{"compound": "KLaSn2O6", "space_group": "P4/mmm, no. 123", "system": "at 2.5 GPa", "method": "r2SCAN", "lattice parameter along the a axis [Å]": 4.034, "c-axis length [Å]": 8.131, "density ρ [g/cc]": 6.416, "average nearest-neighbor distance [Å]": 2.175, "shortest center-to-vertex distance in the K coordination polyhedron [Å]": 2.853, "d_max from K to its first coordination shell [Å]": 3.045}
{"compound": "Ga3AlO6", "space_group": "R3, no. 146", "system": "+0.8% (0001) biaxial strain", "method": "r2SCAN", "lattice parameter along the a axis [Å]": 4.970, "c-axis length [Å]": 13.25, "density ρ [g/cc]": 5.837, "average nearest-neighbor distance [Å]": 1.911, "shortest center-to-vertex distance in the Ga coordination polyhedron [Å]": 1.925, "d_max from Ga to its first coordination shell [Å]": 2.096}
{"compound": "MoFeNi2", "space_group": "Pmmm, no. 47", "system": "+3% (001) biaxial strain", "method": "PBEsol", "lattice parameter along the a axis [Å]": 2.619, "cell parameter along the b axis [Å]": 3.782, "c-axis length [Å]": 4.927, "density ρ [g/cc]": 9.159, "average nearest-neighbor distance [Å]": 2.434, "shortest center-to-vertex distance in the Fe coordination polyhedron [Å]": 2.463}
{"compound": "Sn2S3Se", "space_group": "P3m1, no. 156", "system": "-1% (0001) biaxial strain", "method": "PBE+D3(BJ)", "lattice parameter along the a axis [Å]": 3.672, "c-axis length [Å]": 11.85, "density ρ [g/cc]": 4.952, "average nearest-neighbor distance [Å]": 2.602, "shortest center-to-vertex distance in the Sn coordination polyhedron [Å]": 2.582, "d_max from Sn to its first coordination shell [Å]": 2.679}
{"compound": "In6PAs5", "space_group": "Cm", "method": "r2SCAN", "lattice parameter along the a axis [Å]": 18.69, "cell parameter along the b axis [Å]": 4.299, "c-axis length [Å]": 8.599, "density ρ [g/cc]": 5.406, "average nearest-neighbor distance [Å]": 2.616, "β angle of the conventional unit cell [°]": 103.3}
{"compound": "MgPt3N3F3", "space_group": "Pm, no. 6", "system": "-3% (001) biaxial strain", "method": "PBE", "lattice parameter along the a axis [Å]": 6.145, "cell parameter along the b axis [Å]": 2.929, "c-axis length [Å]": 7.818, "density ρ [g/cc]": 8.851, "average nearest-neighbor distance [Å]": 1.912, "shortest center-to-vertex distance in the Pt coordination polyhedron [Å]": 1.812}
{"compound": "Au2ZnGeS4", "space_group": "I-42m, no. 121", "system": "at 1.5 GPa", "method": "PBEsol", "lattice parameter along the a axis [Å]": 5.331, "density ρ [g/cc]": 6.677, "average nearest-neighbor distance [Å]": 2.320, "shortest center-to-vertex distance in the S coordination polyhedron [Å]": 2.263, "d_max from S to its first coordination shell [Å]": 2.456, "ΔV/V0 [%]": -1.839}
{"compound": "Na4Cd2CS2", "space_group": "P4/mmm", "method": "PBE", "lattice parameter along the a axis [Å]": 4.746, "c-axis length [Å]": 8.514, "density ρ [g/cc]": 3.402, "average nearest-neighbor distance [Å]": 2.634}